Calculated properties

| Compound | Space group | Functional | Result |
|---|---|---|---|
| C14H13AgN2O10 | P-1 | r²SCAN+rVV10 | average partial charge on silver by Bader partitioning 0.69 e; average partial charge on carbon by Bader partitioning 0.64 e; average partial charge on oxygen by Bader partitioning -1.25 e; average partial charge on nitrogen by Bader partitioning -1.28 e; average partial charge on hydrogen by Bader partitioning 0.41 e |
| CrNbS4 | P2/m | r²SCAN+rVV10 | zz component of the Cr electric-field-gradient tensor in its principal axis system 2.68 ×10²¹ V/m²; electric field gradient asymmetry η at the chromium nucleus 0.79; absolute value of eQV_zz/h at the chromium nucleus 9.72 MHz; highest-frequency Cr NQR line 5.34 MHz; zz component of the Nb electric-field-gradient tensor in its principal axis system -5.07 ×10²¹ V/m²; electric field gradient asymmetry η at the niobium nucleus 0.99 |
| Y2Co2Ag | P4/mbm | DFT-r2SCAN | ratio of absorption cross-section to particle volume for a small sphere suspended in water at wavelengths of 400 to 700 nm 17 μm²/μm³; ratio of absorption cross-section to particle volume for a small sphere suspended in water at wavelengths of 700 to 1350 nm 5.5 μm²/μm³ |
| B1 strontium selenide | - | r²SCAN+rVV10 | density of states effective mass for electrons 0.97 m0; conduction band effective density of states N_c at 300 K 2.4e+19 cm⁻³; energy separation to the next conduction band 3.24 eV; valence-band hole effective mass 0.81 m0; effective hole mass for density of states calculations 1.7 m0; VB effective density of states at 300 K 5.7e+19 cm⁻³ |
| BaMnPtO6 | P312 | DFT-r2SCAN | barium 5p occupation number per atom 5.9; normalized first moment of the occupied Ba 5p projected density of states about the VBM -10.73 eV; manganese 3d occupation number per atom 4.8; normalized first moment of the occupied Mn 3d projected density of states about the VBM -3.39 eV; platinum 5d occupation number per atom 7.1; normalized first moment of the occupied Pt 5d projected density of states about the VBM -4.88 eV |
| ThMn12-type LaFe12 | - | DFT-r2SCAN | spontaneous magnetization 2.00 T; spin polarization ratio at the Fermi level -53 % |
| Nb4GaC2N | P-6m2 | DFT-r2SCAN | elastic stiffness constant C11 400 GPa; elastic stiffness constant C12 111 GPa; elastic stiffness constant C13 155 GPa; elastic stiffness constant C33 347 GPa; elastic stiffness constant C44 136 GPa |
| KBeAs | P-6m2 | DFT-r2SCAN | shear modulus of elasticity 33.1 GPa; elastic modulus 78.9 GPa; ν 0.19; ρ 3.01 g/cm³; bulk modulus (K) 40.5 GPa; A^U 1.3 |
| Rh4Pb5 | Fmmm | DFT-r2SCAN | first-neighbor distance r(Rh–Pb) 2.74 Å |
| Li7SbAs4 | C2/c | DFT-r2SCAN | average partial charge on lithium by Bader partitioning 0.87 e; average partial charge on antimony by Bader partitioning 0.52 e; average partial charge on arsenic by Bader partitioning -1.65 e |
| YSc2Ni | Cmcm | DFT-r2SCAN | spontaneous magnetization 0.14 T; spin polarization ratio at the Fermi level 19 % |
| MgZr2Pd3 | P4/mmm | DFT-r2SCAN | E_f -0.64 eV per atom |